Simulation summary

We ran r2SCAN+D3(BJ) on C4H8N10O8 (space group No. 2) and found that its maximum distance from C to its first-shell neighbors is 1.445 Å.